DFT results

DFT-r2SCAN run on amorphous InGaZnO4 of low density (5.53 g/cm³), O atom (bonded to 1 Ga and 2 Zn; 3.68 Å from the defect) at an O vacancy (charge 0; the missing O was bonded to 2 In and 1 Zn; nearest metals In at 1.6 Å, In at 1.9 Å, Zn at 3.4 Å, Zn at 3.4 Å and Zn at 3.5 Å) (remark: such values missed their lab check; a learned potential made the glass) finished: quadrupole coupling C_Q of ¹⁷O = -4.72 MHz, field-gradient asymmetry η = 0.76